Calculations on the reaction SnH4(g) → SnH3* + H* (dissociative adsorption) at the two atoms of one dimer (bare Si and bare Si) on clean Si(001)-2×1 (2.36 nm² cell) with transition-state theory on rev-vdW-DF2//r²SCAN+rVV10 (remark: r2SCAN+rVV10 missed its lab check on barriers; a barrierless path may exist) yield a log10 r (r in s⁻¹ per free site), from the gas phase at 1 Torr and 1000 °C of 4.3, a log10 k (s⁻¹) for barrier crossing from the adsorbed state, 400 °C of 11.9, a log10 k (s⁻¹) for barrier crossing from the adsorbed state, 600 °C of 11.9, a log10 k (s⁻¹) for barrier crossing from the adsorbed state, 800 °C of 11.9 and a log10 k (s⁻¹) for barrier crossing from the adsorbed state, 1000 °C of 12.0.
With transition-state theory on r²SCAN+rVV10, we obtain for the reaction GeH4(g) + H* → GeH3* + H2(g) (exchange with a surface group; the molecule's Ge atom gives one of its own H atoms to the leaving group, and takes the surface's) at a surface Si atom on H-covered Si₀.₇₅Ge₀.₂₅(001)-(2×1) under −1.0% epitaxial strain, commensurate with Si (2.36 nm² simulation cell) (remark: not checked against measurements; a higher saddle may lie on the way; one random arrangement of the alloy; other bonds change too) a log10 r (r in s⁻¹ per free site), from the gas phase at 1 Torr and 400 °C of -9.7, a log10 r (r in s⁻¹ per free site), from the gas phase at 1 Torr and 600 °C of -6.3, a log10 r (r in s⁻¹ per free site), from the gas phase at 1 Torr and 800 °C of -4.2 and a log10 r (r in s⁻¹ per free site), from the gas phase at 1 Torr and 1000 °C of -2.7.
Calculations on the reaction NH3(g) + H* → NH2* + H2(g) (exchange with a surface group; the molecule's H atom bonds to the surface group's H atom, and the rest of the molecule stays on the surface) at a surface Ga atom on otherwise uncovered (101̄0) surface of GaN (1.32 nm² simulation cell) with transition-state theory on HSE06-D3(BJ)//r²SCAN+rVV10 (remark: not checked against measurements) yield a log10 r (r in s⁻¹ per free site), from the gas phase at 1 Torr and 700 °C of 2.1, a log10 r (r in s⁻¹ per free site), from the gas phase at 1 Torr and 900 °C of 2.5, a log10 r (r in s⁻¹ per free site), from the gas phase at 1 Torr and 1100 °C of 2.7, a log10 k (s⁻¹) for barrier crossing from the adsorbed state, 700 °C of 4.7, a log10 k (s⁻¹) for barrier crossing from the adsorbed state, 900 °C of 6.4 and a log10 k (s⁻¹) for barrier crossing from the adsorbed state, 1100 °C of 7.6.
Calculations on the etch step (*N)2(*NH)SiF + H2O(g) → (*N)2SiF(OH)···*NH2 (H2O adding across the Si-N back bond (to *NH); biaxially strained by +2%) on β-Si3N4(0001) with 6.0 NH2 and 6.0 NH per nm² (1.56 nm² cell) with transition-state theory on HSE06-D3(BJ)//r²SCAN+rVV10 with a CCSD(T) cluster correction (remark: r2SCAN+rVV10 missed its lab check on barriers) yield a log₁₀ of the barrier-crossing rate (s⁻¹ per free site) from the gas phase at 25 °C and 1 Torr of -21.4, a log₁₀ of the barrier-crossing rate (s⁻¹ per free site) from the gas phase at 250 °C and 1 Torr of -11.6, a log₁₀ of the barrier-crossing rate (s⁻¹ per free site) from the gas phase at 600 °C and 1 Torr of -6.3, a log₁₀ of the surface reaction rate constant k (s⁻¹) from the adsorbed state at 25 °C of -17.6, a log₁₀ of the surface reaction rate constant k (s⁻¹) from the adsorbed state at 250 °C of -5.4 and a log₁₀ of the surface reaction rate constant k (s⁻¹) from the adsorbed state at 600 °C of 1.0.
With transition-state theory on r²SCAN+rVV10, we obtain for the reaction SiH4(g) → SiH3* + H* (dissociative adsorption) at the two atoms of one dimer (bare Si and bare Si) on bare Si(001)-2×1 surface with one Ge atom occupying the closest equivalent top-layer position that has no bond to the site (2.36 nm² simulation cell) (remark: this method missed its lab check on barriers) a log10 r (r in s⁻¹ per free site), from the gas phase at 1 Torr and 400 °C of 3.6, a log10 r (r in s⁻¹ per free site), from the gas phase at 1 Torr and 600 °C of 3.5, a log10 r (r in s⁻¹ per free site), from the gas phase at 1 Torr and 800 °C of 3.4, a log10 r (r in s⁻¹ per free site), from the gas phase at 1 Torr and 1000 °C of 3.5, a log10 k (s⁻¹) for barrier crossing from the adsorbed state, 400 °C of 10.3 and a log10 k (s⁻¹) for barrier crossing from the adsorbed state, 600 °C of 10.7.
Calculations on the etch step (*O)3SiF + FNO(g) → (*O)2SiF2 + *ONO (FNO breaking the Si-O back bond) on OH-covered SiO₂ (101) surface (α-cristobalite model) with 4.9 (Si-O)3Si-OH groups per nm² (in-plane supercell area: 1.63 nm2) with transition-state theory on r²SCAN+rVV10 (remark: this method missed its lab check on barriers; a lower path may exist) yield a log10 r (r in s⁻¹ per free site) from the gas phase at 1 Torr, 25 °C of -5.1, a log10 r (r in s⁻¹ per free site) from the gas phase at 1 Torr, 250 °C of -2.6, a log10 r (r in s⁻¹ per free site) from the gas phase at 1 Torr, 600 °C of -1.1, a log10 k (k in s⁻¹) at 25 °C, starting from the adsorbed state of -2.0, a log10 k (k in s⁻¹) at 250 °C, starting from the adsorbed state of 3.6 and a log10 k (k in s⁻¹) at 600 °C, starting from the adsorbed state of 6.6.
Calculations on the etch step CHF3(g) → CHF2 (on 1 Pd) + F (on 3 Pd) (CHF3 breaking its C-F bond) on pristine Pd(111) surface (in-plane supercell area: 1.05 nm2) with transition-state theory on RPBE//r²SCAN+rVV10 (remark: not checked against measurements; its electronic state is in doubt) yield a log10 r (r in s⁻¹ per free site) from the gas phase at 1 Torr, 25 °C of -39.8, a log10 r (r in s⁻¹ per free site) from the gas phase at 1 Torr, 250 °C of -21.5 and a log10 r (r in s⁻¹ per free site) from the gas phase at 1 Torr, 600 °C of -11.4.
With transition-state theory on RPBE//r²SCAN+rVV10, we obtain for the etch step ClF3(g) → ClF2 (near the surface, with no covalent bond to it) + F (on 1 S), where the ClF2 is held as an anion (ClF3 breaking its Cl-F bond) on monolayer MoS2 (in-plane supercell area: 1.40 nm2) (remark: not checked against measurements) a log10 r (r in s⁻¹ per free site) from the gas phase at 1 Torr, 25 °C of -2.5, a log10 r (r in s⁻¹ per free site) from the gas phase at 1 Torr, 250 °C of -0.5 and a log10 r (r in s⁻¹ per free site) from the gas phase at 1 Torr, 600 °C of 0.8.
With transition-state theory on HSE06-D3(BJ)//r²SCAN+rVV10, we obtain for the reaction O-H* + ZnMe2 → O-ZnMe* + CH4 (first ligand exchange) on hydroxylated bixbyite In₂O₃(111) with 3.4×10¹⁴ cm⁻² bridging OH groups (1.78 nm² simulation cell) (remark: r2SCAN+rVV10 missed its lab check on barriers) a log10 r (r in s⁻¹ per free site), from the gas phase at 1 Torr and 300 °C of 4.6, a log10 r (r in s⁻¹ per free site), from the gas phase at 1 Torr and 400 °C of 4.3, a log10 k (s⁻¹) for barrier crossing starting from an intermediate, 100 °C of 1.8, a log10 k (s⁻¹) for barrier crossing starting from an intermediate, 200 °C of 4.3, a log10 k (s⁻¹) for barrier crossing starting from an intermediate, 300 °C of 5.8 and a log10 k (s⁻¹) for barrier crossing starting from an intermediate, 400 °C of 7.0.
Calculations on the etch step (*Ge)2(*GeCl)GeCl + Br2(g) → (*Ge)2GeBrCl + *GeBrCl (Br2 breaking the Ge-Ge dimer bond) on Cl-Ge(100) surface (2×1, 1 Cl on each dimer atom) (lateral cell size: 1.28 nm²) with transition-state theory on rev-vdW-DF2//r²SCAN+rVV10 (remark: r2SCAN+rVV10 missed its lab check on barriers; a lower path may exist) yield a log₁₀ of the barrier-crossing rate (s⁻¹ per free site) from the gas phase at 25 °C and 1 Torr of -0.1, a log₁₀ of the barrier-crossing rate (s⁻¹ per free site) from the gas phase at 250 °C and 1 Torr of 0.8, a log₁₀ of the barrier-crossing rate (s⁻¹ per free site) from the gas phase at 600 °C and 1 Torr of 1.4, a log₁₀ of the surface reaction rate constant k (s⁻¹) from the adsorbed state at 25 °C of 7.2 and a log₁₀ of the surface reaction rate constant k (s⁻¹) from the adsorbed state at 250 °C of 9.2.
Calculations on the reaction H2(g) + Cl* → H* + HCl(g) (exchange with a surface group; the two bonds swap partners) at a surface Si atom on 4H-SiC(0001) with H on all other sites (Si-H at a neighbouring site, 0.98 nm² periodic surface cell) with transition-state theory on rev-vdW-DF2//r²SCAN+rVV10 (remark: not checked against measurements) yield a log10 r (r in s⁻¹ per free site), from the gas phase at 1 Torr and 1100 °C of -5.0, a log10 r (r in s⁻¹ per free site), from the gas phase at 1 Torr and 1350 °C of -3.5 and a log10 r (r in s⁻¹ per free site), from the gas phase at 1 Torr and 1600 °C of -2.4.
Calculations on the etch step CH3F(g) → CH3 (on 1 O) + F (on 1 W) (CH3F breaking its C-F bond) on clean m-WO₃(001) (in-plane supercell area: 1.08 nm2) with transition-state theory on r²SCAN+rVV10 (remark: not checked against measurements) yield a log10 r (r in s⁻¹ per free site) from the gas phase at 1 Torr, 250 °C of -8.4, a log10 r (r in s⁻¹ per free site) from the gas phase at 1 Torr, 600 °C of -4.5, a log10 k (k in s⁻¹) at 25 °C, starting from the adsorbed state of -17.0, a log10 k (k in s⁻¹) at 250 °C, starting from the adsorbed state of -4.7 and a log10 k (k in s⁻¹) at 600 °C, starting from the adsorbed state of 1.8.
With transition-state theory on rev-vdW-DF2//r²SCAN+rVV10, we obtain for the reaction SiH4(g) → SiH3* + H* (dissociative adsorption; SiH3 goes to the Si atom and H to the Ga atom) at the two atoms of one dimer (bare Si and bare Ga) on clean Si(001)-2×1 (2.36 nm² cell) (remark: r2SCAN+rVV10 missed its lab check on barriers; a lower path may exist) a log10 r (r in s⁻¹ per free site), from the gas phase at 1 Torr and 400 °C of 0.3, a log10 r (r in s⁻¹ per free site), from the gas phase at 1 Torr and 600 °C of 1.1, a log10 r (r in s⁻¹ per free site), from the gas phase at 1 Torr and 800 °C of 1.6, a log10 r (r in s⁻¹ per free site), from the gas phase at 1 Torr and 1000 °C of 1.9, a log10 k (s⁻¹) for barrier crossing from the adsorbed state, 400 °C of 7.2 and a log10 k (s⁻¹) for barrier crossing from the adsorbed state, 600 °C of 8.4.
Calculations on the reaction PH3(g) + CH3* → PH2* + CH4(g) (exchange with a surface group; the molecule's H atom bonds to the surface group's C atom, and the rest of the molecule stays on the surface) at a surface Ga atom on otherwise uncovered (110) surface of GaAs (As-H at a neighbouring site, 1.35 nm² periodic surface cell) with transition-state theory on RPBE//r²SCAN+rVV10 (remark: not checked against measurements) yield a log10 r (r in s⁻¹ per free site), from the gas phase at 1 Torr and 400 °C of -6.1, a log10 r (r in s⁻¹ per free site), from the gas phase at 1 Torr and 550 °C of -4.7 and a log10 r (r in s⁻¹ per free site), from the gas phase at 1 Torr and 700 °C of -3.6.
Calculations on the ligand transfer O* + SO2Cl2 → O-SO2Cl* + Cl*, which hands Cl to a top Zr atom (originally bonded to 6 O) on clean m-ZrO₂(1̄11) (in-plane supercell area: 1.33 nm2) with transition-state theory on RPBE//r²SCAN+rVV10 (remark: not checked against measurements) yield a log10 r (r in s⁻¹ per free site) from the gas phase at 1 Torr, 150 °C of -10.3, a log10 r (r in s⁻¹ per free site) from the gas phase at 1 Torr, 250 °C of -8.2 and a log10 r (r in s⁻¹ per free site) from the gas phase at 1 Torr, 350 °C of -6.8.